cubic IrAl intermetallic (space group Pm-3m, cubic), Mn diffusion via vacancies, on Al's site, paired with a vacancy of Al
functional: optB86b-vdW on r²SCAN geometries
remark: the same calculation in r2SCAN missed its lab check
diffusion activation energy at constant vacancy concentration: 2.95 eV

cubic AuAl<sub>2</sub> intermetallic (space group Fm-3m, cubic), Cd diffusion via vacancies, on Al's site, paired with a vacancy of Al
functional: optB86b-vdW on r²SCAN geometries
remark: the same calculation in r2SCAN missed its lab check
diffusion activation energy at constant vacancy concentration: 0.85 eV

hexagonal niobium nitride NbN (space group P-6m2, hexagonal), Ge diffusion via vacancies, on Nb's site, paired with a vacancy of Nb
functional: PBEsol on r²SCAN geometries
remark: the same calculation in r2SCAN missed its lab check
diffusion activation energy at constant vacancy concentration: 2.30 eV

cubic hafnium nitride HfN (space group Fm-3m, cubic), Cd diffusion via vacancies, on N's site, paired with a vacancy of N
functional: optB86b-vdW on r²SCAN geometries
remark: the same calculation in r2SCAN missed its lab check
diffusion activation energy at constant vacancy concentration: 2.95 eV

NiAl (space group Pm-3m), In migration by the vacancy mechanism, starting from In on Ni's site and a vacancy of Ni, whose lowest pair has In moved to Al's site
functional: PBEsol on r²SCAN geometries
remark: the same calculation in r2SCAN missed its lab check; an upper bound
diffusion activation energy at constant vacancy concentration: 2.27 eV

cubic titanium nitride TiN (space group Fm-3m, cubic), Hf diffusion via vacancies, on Ti's site, paired with a vacancy of Ti
functional: optB86b-vdW on r²SCAN geometries
remark: the same calculation in r2SCAN missed its lab check
diffusion activation energy at constant vacancy concentration: 4.50 eV

hexagonal tantalum nitride TaN (space group P-6m2, hexagonal), Cd diffusion via vacancies, on N's site, paired with a vacancy of N
functional: r²SCAN
remark: this method missed its lab check; may not be converged with the cell's size; a structure wasn't relaxed in its final electronic state
diffusion activation energy at constant vacancy concentration: 2.98 eV

cubic OsAl intermetallic (space group Pm-3m, cubic), W diffusion via vacancies, on Al's site, paired with a vacancy of Al
functional: r²SCAN
remark: this method missed its lab check
diffusion activation energy at constant vacancy concentration: 5.74 eV

orthorhombic zirconium silicide ZrSi<sub>2</sub> (space group Cmcm, orthorhombic), Be diffusion via vacancies, on Si's site, paired with a vacancy of Si, axes c < a < b
functional: PBEsol on r²SCAN geometries
remark: the same calculation in r2SCAN missed its lab check
diffusion activation energy at constant vacancy concentration: 1.52 eV

cubic hafnium carbide HfC (space group Fm-3m, cubic), Cd diffusion via vacancies, on C's site, paired with a vacancy of C
functional: RPBE on r²SCAN geometries
remark: the same calculation in r2SCAN missed its lab check
diffusion activation energy at constant vacancy concentration: 3.42 eV

cubic nickel silicide Ni<sub>3</sub>Si (space group Pm-3m, cubic), Mn diffusion via vacancies, on Ni's site, paired with a vacancy of Ni
functional: PBEsol on r²SCAN geometries
remark: the same calculation in r2SCAN missed its lab check; an upper bound
diffusion activation energy at constant vacancy concentration: 1.09 eV

cubic niobium carbide NbC (space group Fm-3m, cubic), In diffusion via vacancies, on C's site, paired with a vacancy of C
functional: PBEsol on r²SCAN geometries
remark: the same calculation in r2SCAN missed its lab check; the ideal crystal is unstable in this method
diffusion activation energy at constant vacancy concentration: 2.81 eV

cubic zirconium carbide ZrC (space group Fm-3m, cubic), Pd diffusion via vacancies, on C's site, paired with a vacancy of C
functional: optB86b-vdW on r²SCAN geometries
remark: the same calculation in r2SCAN missed its lab check
diffusion activation energy at constant vacancy concentration: 3.01 eV

cubic RuTi intermetallic (space group Pm-3m, cubic), Mn diffusion via vacancies, on Ru's site, paired with a vacancy of Ru
functional: optB86b-vdW on r²SCAN geometries
remark: the same calculation in r2SCAN missed its lab check; an upper bound
diffusion activation energy at constant vacancy concentration: 4.08 eV

cubic RuAl intermetallic (space group Pm-3m, cubic), Bi diffusion via vacancies, on Ru's site, paired with a vacancy of Ru
functional: PBEsol on r²SCAN geometries
remark: the same calculation in r2SCAN missed its lab check; may not be converged with the cell's size; an upper bound
diffusion activation energy at constant vacancy concentration: 2.26 eV

HfB2 (space group P6/mmm), Ta migration by the vacancy mechanism, on Hf's site, paired with a vacancy of Hf
functional: optB86b-vdW on r²SCAN geometries
remark: the same calculation in r2SCAN missed its lab check; may not be converged with the cell's size
diffusion activation energy at constant vacancy concentration: 6.85 eV

VN (space group P-6m2), Ni migration by the vacancy mechanism, on V's site, paired with a vacancy of V
functional: optB86b-vdW on r²SCAN geometries
remark: the same calculation in r2SCAN missed its lab check
diffusion activation energy at constant vacancy concentration: 1.92 eV

trigonal tantalum nitride Ta<sub>2</sub>N (space group P-31m, trigonal), Bi diffusion via vacancies, on Ta's site, paired with a vacancy of Ta
functional: optB86b-vdW on r²SCAN geometries
remark: the same calculation in r2SCAN missed its lab check
diffusion activation energy at constant vacancy concentration: 2.72 eV

TiSi (space group Pnma), La migration by the vacancy mechanism, on Si's site, paired with a vacancy of Si, axes b < c < a
functional: RPBE on r²SCAN geometries
remark: the same calculation in r2SCAN missed its lab check
diffusion activation energy at constant vacancy concentration: 0.76 eV

cubic ScAl intermetallic (space group Pm-3m, cubic), Fe diffusion via vacancies, on Al's site, paired with a vacancy of Al
functional: r²SCAN
remark: this method missed its lab check; the whole cell distorts, so it may depend on the cell's size; an upper bound
diffusion activation energy at constant vacancy concentration: 2.80 eV

Ru2Al3 (space group I4/mmm), Zr migration by the vacancy mechanism, on Al's site, paired with a vacancy of Al
functional: optB86b-vdW on r²SCAN geometries
remark: the same calculation in r2SCAN missed its lab check; a lower, disordered structure isn't counted; an upper bound
diffusion activation energy at constant vacancy concentration: 1.30 eV

W2C (space group P-31m), In migration by the vacancy mechanism, on W's site, paired with a vacancy of W
functional: PBEsol on r²SCAN geometries
remark: the same calculation in r2SCAN missed its lab check
diffusion activation energy at constant vacancy concentration: 2.88 eV

IrO2 (space group P42/mnm), Ca migration by the vacancy mechanism, on Ir's site, paired with a vacancy of Ir
functional: PBEsol on r²SCAN geometries
remark: the same calculation in r2SCAN missed its lab check; a structure wasn't relaxed in its final electronic state
diffusion activation energy at constant vacancy concentration: 4.48 eV